Q: What does HSE give for Hf2Ga2C in R-3m?
A: The minimum optical phonon frequency ω_min at the Γ point (imaginary modes negative) is 72.00 1/cm.